SevenNet-0 (machine-learned potential) run on D019 Co3Mo, Al at the Mo position, substitution level 1/6 finished: substitutional energy = -0.22 eV
PBEsol run on IrRh2Ni5 intermetallic (I4/mmm, no. 139) finished: net spin moment = 0.36 μB/atom
PBEsol run on Ca2PtAu (P4/mmm), (110) surface, 7.4 Å film finished: calculated band-gap energy = 0.00 eV
r2SCAN run on YZnSbO (P4/nmm) finished: E_form = -1.89 eV per atom
optB88-vdW run on sodium strontium oxide Na2SrO2 (P-3m1, no. 164), neutral Sr vacancy, 45-atom supercell finished: calculated maximum bandgap in the neighbourhood of the Fermi energy = 2.937 eV, calculated electronic gap between occupied and empty levels = 0.000 eV
N12 run on L12 Rh3V, Mo at the vanadium position, substitution level 1/8 finished: electronic DOS in a window of about ±0.4 eV centered on the Fermi energy = 0.846 states/eV per atom
r2SCAN+rVV10 run on MgNbZn2 intermetallic (P4/mmm, no. 123) finished: electronic DOS in a window of about ±0.2 eV centered on the Fermi energy = 0.291 states/eV per atom, ⟨vF⟩ = 5.802 10⁵ m/s
r2SCAN+D3(BJ) run on AlSeI (C2/m, no. 12), As at the Se position, substitution level 1/12 finished: unit-cell parameter a = 15.15 Å, unit-cell edge length b = 3.859 Å, c-axis length = 7.200 Å, average distance from the dopant site to its 3 nearest neighbors = 2.413 Å, atomic volume change ΔΩ/Ω0 = -0.370 %
HSEsol run on Pd4Ag3Ga intermetallic (I4/mmm, no. 139), (100) surface, 8.3 Å thick layer finished: work function φ = 4.55 eV
HSE06 run on Cr2La2CSi2(100) slab (I4/mmm, no. 139), 4.0 Å thick layer (remark: doubtful: it includes the strain energy of another functional's geometry) finished: E_surf = 0.88 J/m²
PBEsol+DMFT run on nickel indium nitride Ni6In2N (Fm-3m, no. 225), neutral N vacancy, 36-atom supercell finished: max. long-lived d moment (PM state) = 0.140 μB, highest instantaneous on-site magnetic moment of the d electrons = 1.029 μB
HSE06 run on HfNiAl (P-62m), Au substituting for Ni (6-fold site), 1 in 9 (remark: doubtful: it includes the strain energy of another functional's geometry) finished: substitutional energy = 0.87 eV